First-principles data

PBE0@PBE run on CaSrO4 (calcium strontium oxide) [I422], (100) slab, slab thickness = 9.7 Å finished: computed band-gap energy = 4.78 eV